Simulation summary

At the PBEsol level, H diffusion along the Σ13 (31-40)[0001] symmetric tilt grain boundary in hcp Ru (remark: the same calculation in r2SCAN missed its lab check) shows a diffusion activation energy along [0001], including any defect formation of 0.24 eV, a diffusion activation energy along [5-720], including any defect formation of 0.86 eV, an activation energy difference relative to bulk diffusion, along the easiest direction of -0.35 eV and a difference between grain-boundary and bulk activation energies plus segregation energy (lowest-barrier direction) of -0.56 eV.
At the LDA level, polar orthorhombic (Pca21) HfO2 with Gd on 6.25% of the cation sites and compensating vacancies on 1.56% of the O sites ((001) film at -2% biaxial strain, one quasi-random Hf30Gd2O63 cell, uniform polarization reversal with oxygen crossing the cation planes, through Pbcm) (remark: the same calculation in r2SCAN+rVV10 missed its lab check; real films switch at far lower fields) shows an intrinsic coercive field from the maximum slope of the switching path, forward of 22.0 MV/cm and an E_c (intrinsic, max. path slope, backward) of 21.9 MV/cm.
At the PBE0-D3(BJ)//ωB97X-D3(BJ) level, the gas-phase dissociative electron attachment e⁻ + As(NH2)(OtBu)2 → As(OtBu)2⁻ + NH2 (remark: not checked against measurements) shows a thermochemical threshold at 0 K of 2.05 eV.
According to PBEsol on rescaled r2SCAN geometries, a free-standing 3.12 nm thick (111) film of AuAl2 (Fm-3m) (27 atomic layers, both faces Al-terminated and cut 0.87 Å above the next Au layer) has an electronic density of states at the Fermi energy, N(E_F) of 0.544 states/(eV atom).
According to rev-vdW-DF2, the band of the scissor of CH2 bonded to C and Ir (mixed with the antisymmetric deformation of CH3 bonded to Pt; one mode per cell) at the reacting site after the step Pt(MeCp)Me3 → C9H15Pt* + H* (Pt(MeCp)Me3 dissociates at a C-H bond of the ring's methyl) on p(2×2)-O on Ir(111) at a quarter monolayer in fcc hollows (1.0 nm² surface cell) (remark: not checked against measurements; the product may have lower forms) has an IR intensity per cell from the dynamic dipole normal to the surface of 2.5 km/mol.
According to ωB97X-D3(BJ), the gas-phase ligand exchange Nb((CH3)3CN)(N(CH3)2)3 + Al(CH3)2Cl → Nb((CH3)3CN)(N(CH3)2)2Cl + Al(N(CH3)2)(CH3)2 has a ΔS_rxn at 298 K and 1 bar of -0.2 J/(mol K) and a reaction zero-point energy change ΔE_ZPE of 3.1 kJ/mol.
At the r2SCAN+rVV10 level, a Cl atom (bonded to 2 Zr of the surface) of reacted SOCl2 (split into ClOS (on O and Zr) and Cl (on Zr)) on bare monoclinic ZrO2(-111) (coverage 0.75 per nm²) (remark: other products may be lower) shows a distance from Cl to the nearest surface Zr atom of 2.66 Å, a maximum Cl–Zr bond distance to the substrate of 3.03 Å and a height above the topmost non-hydrogen atom of the adsorbate-free surface of 1.0 Å.
At the r2SCAN level, hexagonal SnAu(10-10) surface (P63/mmc) (NiAs-type structure, 18.9 Å slab, cut between atomic planes 1.26 Å apart, with Sn outermost on both sides, reconstructed in a cell of 4.36 × 11.21 Å) shows a work function φ of 4.32 eV.
According to r2SCAN, a Ga atom (with a share of the trapped electrons; neighbours O at 1.87, 1.89 and 1.92 Å; nearest metal Zn at 2.35 Å; 3.46 Å from the defect) at interstitial H (charge -1; as a hydroxyl; nearest metals Zn at 2.6 Å, In at 2.7 Å, Ga at 3.4 Å, Ga at 3.5 Å and Zn at 3.6 Å) in InGaZnO4 (amorphous, low density, 5.24 g/cm³) (remark: not checked against measurements; a learned potential made the glass; metals trap two of the electrons, and in HSE06 such forms are almost never as stable as charge +1; includes a lasting rearrangement of the glass; without the cell's charged background, about 0.2 eV higher per unit of positive charge; with the core hole its sign may differ) has a Ga 1s binding energy shift in the initial-state approximation, relative to the Ga mean in the pristine film of 0.00 eV and a ΔE_B(Ga 1s, initial state) with respect to the same site in the defect-free cell of -0.16 eV.
At the r2SCAN ΔSCF on r2SCAN+rVV10 geometries level, an Al atom (bonded to 4 Cl) of intact adsorbed Al2Cl6 on hydroxylated α-Al2O3(0001) slab carrying 15.3 bridging OH groups per square nanometer of surface (adsorption density 0.73 nm⁻²) (remark: not checked against measurements; partly dissociated, with a bond stretched by over 18%) shows an Al 2p3/2 chemical shift referenced to the aluminum atom bonded to 4 Cl in the free Al2Cl6 molecule of -3.86 eV, an initial-state Al 2p3/2 chemical shift referenced to Al bonded to 4 Cl atoms in the free Al2Cl6 molecule of -3.06 eV and an electronic relaxation part of the aluminum 2p3/2 XPS shift, referenced to Al attached to 4 Cl in Al2Cl6 vapour of -0.80 eV.
At the optB88-vdW//rev-vdW-DF2 level, TaBr* → Ta* + Br* on Si-terminated TaSi2(10-12) with 15.7 Si/nm² preadsorbed (supercell area of 1.53 nm²) (remark: this method puts whole depositions too far uphill; the surface itself rearranges; the layer rearranges into a lower form than its reference; an adsorbed state may be short-lived; the layer has a lower arrangement that the search missed; the layer is metastable) shows a reaction energy at infinite separation of the adsorbed species of 0.78 eV.
According to HSE06 ΔSCF on r2SCAN geometries, a Si_Y-Zr_Y pair in C-type yttrium(III) oxide (charge -2, on the Y site with 6 O at 2.25 to 2.33 Å and the Y site with 6 O at 2.28 Å, atom: Si with 2 O at 1.77 to 1.81 Å, part of the defect) (remark: such values missed their lab check; the frozen core may make Si's shifts 10 to 20% too large) has a Si 2p core-level binding energy shift relative to substitutional Si on the Y site in charge state +1 of -4.22 eV.
At the optB88-vdW//rev-vdW-DF2 level, the reaction SiI3CH3* → SiI2CH3* + I* on Sc/Si-terminated ScSi(010) (axes c < a < b) (remark: the same calculation in rev-vdW-DF2 missed its lab check; it probably has a faster way to split; an earlier saddle may be higher; a reactant or product has no intact minimum) shows a transition-state energy referenced to the vapour-phase reactant of -3.07 eV.
According to r2SCAN, P_Be in wurtzite beryllia has a QTAIM charge of the P atom with the defect in the -5 charge state of -2.27 e.
According to r2SCAN, antipolar orthorhombic (Pbca) HfO2 with Ba on 6.25% of the cation sites and compensating vacancies on 3.12% of the O sites (clamped to the polar phase's (111) plane at -2% biaxial strain, in its own lowest orientation, one quasi-random Hf30Ba2O62 cell) (remark: not checked against measurements) has a calculated E_gap (counting any defect levels) of 4.64 eV.
According to DD-RSH-CAM, Li_Y in monoclinic Al3YN4 (Cm) (chemically ordered alloy) (remark: a charge may not be stable; not converged with the cell's size) has an E_ZPL (hole capture, initial charge -1) of 2.33 eV, a reorganisation energy λ for hole capture by a centre of charge -1 of 1.84 eV and a classical barrier ΔE_b for non-radiative hole capture in the -1 charge state of 0.03 eV.